Computed values

Crystal  Functional  Remark  Result
YPt₂(110) (Fd3̄m) deposited on YAlO₃(001) (Pnma)  r²SCAN+rVV10  this method failed a lab check: work of separation  work of separation 2.05 J/m²
Ta(110) on Al-terminated Ti₂AlC(0001)  r²SCAN+rVV10  -  work of separation 4.16 J/m²; work of adhesion (at most twice the metal's surface energy) 4.16 J/m²; contact angle 63.0 degrees; spacing 2.27 Å